Calculated properties

YCu3S3 in R-3 by HSE06 hybrid DFT => calculated band gap E$_{g}$ 2.19 eV [experimental value: YCu3S3 (trigonal, P-3): band gap 1.78 eV (conductivity)]
sulvanite-type Cu$_{3}$NbTe$_{4}$ in P$\bar{4}$3m, cubic by HSE06 hybrid DFT => calculated band gap E$_{g}$ 1.65 eV
KMnCrTe2 in I-4m2 by HSE06 hybrid DFT => calculated band gap E$_{g}$ 1.44 eV
AgMgAlF6 in Imma by HSE06 hybrid DFT => calculated band gap E$_{g}$ 4.95 eV
trigonal Cs$_{2}$Os$_{2}$Mo$_{6}$O$_{27}$ in P$\bar{3}$, trigonal by r2SCAN+U => calculated band gap E$_{g}$ 2.55 eV
tetragonal SrHf$_{4}$O$_{9}$ in I$\bar{4}$, tetragonal by r2SCAN meta-GGA => calculated band gap E$_{g}$ 4.59 eV
triclinic LiB$_{3}$O$_{5}$ in P1, triclinic by r2SCAN0 => calculated band gap E$_{g}$ 9.81 eV [experimental value: LiB3O5 (Pna21): band gap 7.78 eV (298 K, direct)]
HgCdF4 in Pmc21 by HSE06 hybrid DFT => calculated band gap E$_{g}$ 3.47 eV